First-principles data

Task: estimate the HSE06 on r²SCAN geometries result for an O atom (bonded to 2 In and 2 Zn; 3.73 Å from the defect) at an O vacancy (charge +2; the missing O was bonded to 1 In and 3 Zn; nearest metals Zn at 2.3 Å, In at 2.4 Å, Zn at 2.8 Å, Zn at 2.9 Å and Zn at 3.0 Å) in amorphous In-Zn-O with In:Zn = 1:2 (remark: such values missed their lab check; a learned potential made the glass).
Answer: ¹⁷O quadrupole coupling C_Q (eQV_zz/h) 2.85 MHz

Task: estimate the LAK on r²SCAN geometries result for an O atom (bonded to 1 In, 2 Ga and 1 Zn; 3.51 Å from the defect) at interstitial H (charge -1; as H on metal; nearest metals In at 1.8 Å, Ga at 2.5 Å, Zn at 2.7 Å, In at 3.0 Å and Ga at 3.1 Å) in amorphous InGaZnO_x (In/Ga/Zn molar ratio 3/2/1) (remark: such values missed their lab check; a learned potential made the glass; usually not the lowest form at this charge).
Answer: ¹⁷O quadrupole coupling C_Q (eQV_zz/h) -2.57 MHz